At the r²SCAN level, orthorhombic Cu2Bi2HfO4SeS (Cmcm) (remark: doubtful: the cell and its end members may not have kept one structure) shows an energy of mixing from Cu2Bi2HfO4Se2 and Cu2Bi2HfO4S2 in the I4/mmm structure of 2.953 meV/atom.